GGA-PBE run on Y2TaNbO8 [Immm] finished: ΔH_f = -3.09 eV atom⁻¹
GGA-PBEsol run on Si4Ge3C [P-43m], -1% uniaxial deformation along [111] (remark: doubtful: it includes the strain energy of another functional's geometry) finished: energy relative to the unstrained structure = 0.019 meV atom⁻¹
GGA-PBE run on PbHg2SSe2 [P-3m1] finished: C33 = 80.43 GPa, C44 = 15.16 GPa
PET-OMat-S (machine-learned potential) run on Mn2GaP3 [P-6m2], at 9 GPa finished: atomic volume = 13.2 Å³/atom